We ran GGA-PBEsol on tetragonal ordered AgGa0.5Al0.5S2 (I-4) (biaxial ε∥ = +0.8%, (001) plane) and found that its ΔE vs. the undeformed cell is 0.545 meV/atom and its mean in-plane stress (negative in compression) is 0.521 GPa.

When orthorhombic ordered W0.5Mo0.5N (Pmm2) (uniaxial strain ∥ [001]: -0.5%) is calculated with GGA-PBE, the volume is 10.3 Å³/atom.